{"compound": "Mn2VS4", "space_group": "C2/m", "method": "DFT (PBEsol)", "longitudinal sound speed in the polycrystalline material [km s⁻¹]": 5.839, "isotropic aggregate VS [km s⁻¹]": 3.551, "θD^el [K]": 481.9}
{"compound": "MgNbOsGa", "space_group": "F-43m", "method": "MACE-MPA-0 (machine-learned potential)", "longitudinal sound speed in the polycrystalline material [km s⁻¹]": 5.202, "isotropic aggregate VS [km s⁻¹]": 2.260, "θD^el [K]": 303.3}
{"compound": "La2Sc2HfZrPt4", "space_group": "C222", "method": "DFT (PBEsol)", "longitudinal sound speed in the polycrystalline material [km s⁻¹]": 3.836, "isotropic aggregate VS [km s⁻¹]": 1.667, "θD^el [K]": 198.9}
{"compound": "Ta2NbMo9", "space_group": "Immm", "method": "DFT (PBEsol)", "longitudinal sound speed in the polycrystalline material [km s⁻¹]": 5.999, "isotropic aggregate VS [km s⁻¹]": 3.157, "θD^el [K]": 418.9}
{"compound": "ordered Pt5In2.5Ga0.5", "space_group": "P2/m", "method": "DFT (PBEsol)", "longitudinal sound speed in the polycrystalline material [km s⁻¹]": 3.918, "isotropic aggregate VS [km s⁻¹]": 1.649, "θD^el [K]": 218.9}
{"compound": "ordered Hg0.25Zn0.25Cd0.5S", "space_group": "Amm2", "method": "DFT (PBEsol)", "longitudinal sound speed in the polycrystalline material [km s⁻¹]": 4.062, "isotropic aggregate VS [km s⁻¹]": 1.893, "θD^el [K]": 221.6}
{"compound": "KNa3Ag2SbBi", "space_group": "Pm", "method": "DFT (PBEsol)", "longitudinal sound speed in the polycrystalline material [km s⁻¹]": 2.863, "isotropic aggregate VS [km s⁻¹]": 1.575, "θD^el [K]": 171.6}
{"compound": "EuAuZn2Ge", "space_group": "Fmm2", "method": "DFT (PBEsol)", "longitudinal sound speed in the polycrystalline material [km s⁻¹]": 3.717, "isotropic aggregate VS [km s⁻¹]": 1.952, "θD^el [K]": 242.6}